Within r2SCAN, Be₃Ni₂Co (No. 123) (partner: Cu(111)) is found to have a r²SCAN adhesion energy per unit area on copper (111) of 3.47 J m-2 and a ratio of work of adhesion to work of cohesion for the interface with Cu(111) (DFT-r2SCAN) of 1.11.